crystal	space group	case	functional	remark	result
3R-CaSi2	R-3m	(11-20) surface, 9.5 Å film	r²SCAN	-	DOS within ~0.2 eV of E<sub>F</sub> 0.459 states/eV per atom
(10-10) PtSb<sub>2</sub> surface	P-3m1	13.8 Å film	PBE	-	DOS within ~0.2 eV of E<sub>F</sub> 0.489 states/eV per atom
Si<sub>3</sub>C<sub>2</sub>Ge	I-4m2	-	PBEsol	-	DOS within ~0.2 eV of E<sub>F</sub> 0.196 states/eV per atom
AuAg	-	(11-20)-oriented film, about 7 Å thick, with Cu for the outermost Ag	PBE	doubtful	DOS within ~0.2 eV of E<sub>F</sub> 0.379 states/eV per atom
(110) Ta surface	Im-3m	7.0 Å film	PBEsol	-	DOS within ~0.2 eV of E<sub>F</sub> 1.292 states/eV per atom
(001) beta-Co surface	-	5.2 Å film	LDA	-	DOS within ~0.2 eV of E<sub>F</sub> 1.613 states/eV per atom; near-E<sub>F</sub> spin polarization -77.61 %; maximum local spin moment 1.805 μ_B
Hf	-	(11-20)-oriented film, about 10 Å thick, with Zr for the outermost Hf	PBE	doubtful	DOS within ~0.2 eV of E<sub>F</sub> 0.842 states/eV per atom
(010) CaBAs surface	C2/m	5.3 Å film	PBEsol	doubtful	DOS within ~0.2 eV of E<sub>F</sub> 0.378 states/eV per atom